Computed values

[the bands' velocities (r2SCAN, with PBEsol's spin-orbit correction)] intermetallic Ti₄RuOs₃ [R3̄m]: plasma energy in r2SCAN = 3.53 eV
[r²SCAN] intermetallic Li₄Mg₂GaAl [Cmm2]: plasma energy in r2SCAN = 6.03 eV, phonon-limited resistivity at 77 K by Ziman's formula in r2SCAN = 1.11 μΩ cm, Drude lifetime of the electrons at 300 K in r2SCAN = 14.7 fs, rise of the phonon-limited resistivity with temperature at 300 K in r2SCAN = 0.391 % per K, ratio of the highest to the lowest resistivity by direction in r2SCAN = 1.13, phonon-limited resistivity at 300 K along the best direction in r2SCAN = 8.80 μΩ cm
[the bands' velocities (r2SCAN, with PBEsol's spin-orbit correction)] Cu2ZnGaTe4 [I-42m], spin-orbit: if heavy: plasma energy in r2SCAN = 2.77 eV
[the bands' velocities (r2SCAN, with PBEsol's spin-orbit correction)] intermetallic LuHf₇Os₈ [Pm3̄m], spin-orbit: if heavy: plasma energy in r2SCAN = 4.14 eV
[the bands' velocities (r2SCAN, with PBEsol's spin-orbit correction)] intermetallic LiPtCu₆ [Fm3̄m], spin-orbit: if heavy: plasma energy in r2SCAN = 5.22 eV
[the bands' velocities (r2SCAN, with PBEsol's spin-orbit correction)] intermetallic ScHf₃Os₄ [Im3̄m], spin-orbit: if heavy: plasma energy in r2SCAN = 4.94 eV
[the bands' velocities (r2SCAN, with PBEsol's spin-orbit correction)] Y3Pd7Au2 [Cmmm], spin-orbit: if heavy: plasma energy in r2SCAN = 3.49 eV
[r²SCAN] magnesium silver boride (Mg₂AgB₃) [Cmcm]: plasma energy in r2SCAN = 5.45 eV, resistivity at 300 K of a square wire 8 nm wide in r2SCAN = 19.9 μΩ cm, phonon-limited resistivity at 77 K by Ziman's formula in r2SCAN = 0.78 μΩ cm, Drude lifetime of the electrons at 300 K in r2SCAN = 16.8 fs, rise of the phonon-limited resistivity with temperature at 300 K = 0.512 % per K, ratio of the highest to the lowest resistivity by direction in r2SCAN = 2.11
[the bands' velocities (r2SCAN, with PBEsol's spin-orbit correction)] intermetallic AcCd₂Ga₂ [I4/mmm], spin-orbit: if heavy: plasma energy in r2SCAN = 4.53 eV
[the bands' velocities (r2SCAN, with PBEsol's spin-orbit correction)] scandium bismuth sulfide (Sc₄BiS₂) [Cmcm]: plasma energy in r2SCAN = 2.07 eV
[the bands' velocities (r2SCAN, with PBEsol's spin-orbit correction)] intermetallic ScZr₄Os₅ [R3̄m], spin-orbit: if heavy: plasma energy in r2SCAN = 4.74 eV
[r²SCAN] nickel palladium silicide (NiPd₃Si₄) [P2₁/m]: plasma energy in r2SCAN = 5.08 eV, resistivity at 300 K of a square wire 8 nm wide in r2SCAN = 21.3 μΩ cm, phonon-limited resistivity at 77 K by Ziman's formula in r2SCAN = 2.52 μΩ cm, Drude lifetime of the electrons at 300 K in r2SCAN = 11.4 fs, rise of the phonon-limited resistivity with temperature at 300 K in r2SCAN = 0.370 % per K, ratio of the highest to the lowest resistivity by direction in r2SCAN = 1.44